| formula | space group | case | functional | remark | effective mass of electrons [m₀] | observed |
|---|---|---|---|---|---|---|
| C2H9N4O4Bi | Cc | - | HSE06+D3 | - | 1.74 | - |
| Cs3TaSe4 | I-42m | - | optB88-vdW | doubtful | 0.75 | - |
| InGa4Al2N7 | R3m | - | r2SCAN | doubtful | 0.22 | - |
| LaZrNO2 | Pmma | - | LAK | - | 0.58 | - |
| ordered TiSn0.5Si0.5O4 | Imm2 | - | r2SCAN | - | 1.67 | - |
| MgPb2Zn3Te6 | P3m1 | - | r2SCAN | - | 0.49 | - |
| aluminum nitride | - | +4.5% shear strain between [1-100] and [11-20] | MS2 | - | 0.30 | - |
| ordered MgTiIrIn0.5Al0.5 | P-4m2 | +1% biaxial strain in the (001) plane, other dimensions held | MVS | doubtful | 1.04 | - |
| Y3Ta2N5O2 | I4/mmm | at 5 GPa | PBEsol | doubtful: the gap is so narrow that the bands may be inverted | 0.10 | - |
| BaLuAgS3 | Cmcm | -1% biaxial strain in the (001) plane | PBEsol | - | 0.63 | - |
| In2Al4As3P3 | P3m1 | +1.5% biaxial strain in the (0001) plane, other dimensions held | PBEsol | doubtful | 0.35 | - |
| Bi2O2S | Pnnm | +1.5% biaxial strain in the (100) plane, other dimensions held | r2SCAN | - | 0.22 | - |
| ScPb2NbO6 | P4/mmm | - | r2SCAN | doubtful | 0.47 | - |
| C4H5NO3 | P212121 | at 4 GPa | r²SCAN+rVV10 | doubtful | 4.58 | - |
| tetrafluoromethane | Cmc21 | at 2 GPa | PBEsol+D3 | - | 1.57 | - |
| PbZrO3 | P21/m | - | r2SCAN | doubtful | 0.63 | - |
| Fr2AsOF5 | I4mm | - | HSE06 | - | 0.55 | - |
| β-tridymite SiO2 | P63/mmc | +2.4% shear strain between [1-100] and [0001] | r2SCAN | - | 0.60 | SiO2 (amorphous): electron mass = 0.5 m_e (film, tunnelling effective mass, thermally grown thin oxide, Fowler-Nordheim tunnelling) |
| C7H8Cl2O4 | C2 | - | r²SCAN+D3(BJ) | doubtful | 4.95 | - |
| AGS | R-3m | +2.25% shear strain between [11-20] and [1-100] | r²SCAN+rVV10 | - | 0.32 | - |
| N2SeS2O2 | C2/c | - | r²SCAN+D3(BJ) | - | 2.73 | - |
| C10HgMn2O10 | P-1 | at 4.5 GPa | r2SCAN | doubtful | 2.39 | - |
| HfZrO4 | Pc | - | r2SCAN | - | 1.95 | - |
| CO2 | R-3c | at 2 GPa | r²SCAN+rVV10 | - | 0.72 | - |